1. Mg2CaNAs (space group P4/mmm, #123): r2SCAN formation energy -1.02 eV per atom
2. ReVP2 (space group P-3m1, #164): HSEsol volume 12.9 Å³ per atom
3. NiMo (space group P4/nmm, #129), keeping the TaNi lattice: WC density of states within about 0.2 eV of the Fermi level 1.465 states/eV per atom, mean Fermi velocity 2.019 10⁵ m/s
4. InRhTiMg (space group F-43m, #216): PET-OMat-S+D3(BJ) (machine-learned potential) shear modulus (Hill average) 43.74 GPa, Young's modulus (Hill average) 118.0 GPa, elastic constant C11 154.7 GPa, elastic constant C12 117.7 GPa, elastic constant C44 76.89 GPa, Poisson's ratio (Hill average) 0.349
5. ZnPtRuZr (space group Pmmm, #47): r2SCAN electron-phonon coupling constant λ 0.103, electrons' mean free path at 300 K 30.84 nm
6. ZrSrSi2O7 (space group C2, #5): r2SCAN static dielectric constant 11.5
7. AlGaScN3 (space group I4mm, #107): PET-OMAD-S (machine-learned potential) shear modulus (Hill average) 149.4 GPa, Young's modulus (Hill average) 363.2 GPa, elastic constant C11 426.2 GPa, elastic constant C12 36.47 GPa, elastic constant C13 158.3 GPa, elastic constant C33 366.7 GPa
8. GaSnCu2P4 (space group I-4, #82): r2SCAN density of states within about 0.2 eV of the Fermi level 0.459 states/eV per atom
9. Al7NP3As3 (space group R3m, #160): WC (remark: doubtful: the gap is so narrow that the bands may be inverted) hole mass (harmonic mean over directions) 0.274 m_e
10. InYSe2 (space group R-3m, #166): SOGGA (remark: doubtful: the gap is so narrow that the bands may be inverted) mean electron effective mass 0.56 electron masses
11. Rh2MgSi (space group Fm-3m, #225): PBEsol electron-phonon coupling constant λ 0.143, electrons' mean free path at 300 K 37.02 nm
12. NiW2Ta3 (space group P4/mmm, #123): PBEsol lowest optical phonon at the zone centre (negative if imaginary) 70.42 cm⁻¹
13. Pd2NiNb3Ti6 (space group Cmmm, #65), +1.12% shear, axes [100] and [001]: PET-OMat-S (machine-learned potential) (remark: without LO-TO splitting) highest zone-center phonon frequency 252 cm⁻¹
14. SnTi3O8 (space group C222, #21): PET-OMat-S+D3(BJ) (machine-learned potential) energy of mixing from TiO2 and SnO2 in the I41/amd structure 26.89 meV/atom
15. HfTiZnIn (space group P4mm), +1.2% biaxial strain in the (001) plane: PBEsol volume 18.0 Å³ per atom
16. IrB (space group P4/nmm, #129): HSE06 density of states within about 0.2 eV of the Fermi level 0.231 states/eV per atom, mean Fermi velocity 6.969 10⁵ m/s
17. GaIrV6 (space group Pm-3, #200): HISS volume 13.1 Å³ per atom
18. YScAl2N4 (space group P4mm): HSE06 (remark: without LO-TO splitting) highest zone-center phonon frequency 841 cm⁻¹
19. Mg3Zn3SnO8 (space group C2/m): r2SCAN (remark: doubtful) hole mass (harmonic mean over directions) 0.837 m_e
20. MgCa2AsClI2 (space group Pm, #6): HSE06 (remark: without LO-TO splitting) highest zone-center phonon frequency 335 cm⁻¹
21. Y2Si2Se7 (space group C2/m, #12): HSE06 theoretical band gap 1.29 eV
22. GaZnTi2 (space group P4/mmm, #123): HSE06 elastic Debye temperature 413.8 K
23. Cd3Zn2SeTe4 (space group I-4m2): PET-OMat-S+D3(BJ) (machine-learned potential) (remark: without LO-TO splitting) highest zone-center phonon frequency 194 cm⁻¹
24. Ti2Pt2NiCuAl2 (space group P-4m2), -1% uniaxial strain along [001]: SG4 theoretical band gap 0.00 eV